crystal & case & functional & remark & log10(sr) at 300 °C, with sr the reactive sticking coefficient without blocking by the layer \\
\hline
reaction Ir(cod)(Cp)* → Ir(Cp)* + cod* on Ir(111) precovered with 7.4 O per nm² & 1.61 nm² cell, cod: 1,5-cyclooctadiene & harmonic transition-state theory on rev-vdW-DF2 & this method missed its lab check on clean surfaces' barriers; any barrier to entering the layer is left out; DFT didn't follow the whole path; may be too fast, as any rise to the separated fragments isn't counted & -4.9 \\
the reaction PtCl2(CO)2* → PtCl2(CO)* + CO* on Si-terminated PtSi(011) (axes b < a < c) precovered with 5.7 I per nm² & 1.58 nm² cell & harmonic transition-state theory on rev-vdW-DF2 & this method missed its lab check on clean surfaces' barriers; the surface itself rearranges; the layer rearranges into a higher form than its reference, and a lower one may exist; getting through the layer probably has a higher barrier; only an estimate, as no saddle converged; may be too fast, as any rise to the separated fragments isn't counted & -11.4 \\